Calculated properties

Formula  Case  Functional  Remark  Result
reduced-density amorphous InGaZnO4 (ρ = 5.24 g cm⁻³)  Zn atom (neighbours O at 1.92, 2.01 and 2.10 Å; H at 1.74 Å; nearest metal Zn at 2.91 Å; 1.74 Å from the defect) at an O vacancy holding one H (charge 0; as H on metal; the missing O was bonded to 2 In and 2 Zn; nearest metals In at 1.8 Å, In at 2.2 Å, Zn at 2.3 Å, Zn at 2.5 Å and Ga at 4.0 Å)  HSE06 on r2SCAN geometries  a learned potential made the glass; this form is never the stable one in HSE06  l = 0 component of the spin population in the atom's PAW augmentation sphere 0.009 electrons; p-electron spin moment of the atom within its PAW sphere 0.013 electrons; nd↑ − nd↓ in the atom's PAW sphere 0.005 electrons
amorphous Ga2O3  H atom (neighbours Ga at 1.58 Å (which has 2 O); nearest O at 2.26 and 2.66 Å) at an O vacancy holding one H (charge 0; as H on metal; the missing O was bonded to 2 Ga; nearest metals Ga at 1.2 Å, Ga at 2.2 Å, Ga at 3.2 Å, Ga at 3.5 Å and Ga at 3.5 Å)  HSE06 on r2SCAN geometries  a learned potential made the glass; this form is never the stable one in HSE06  l = 0 component of the spin population in the atom's PAW augmentation sphere 0.073 electrons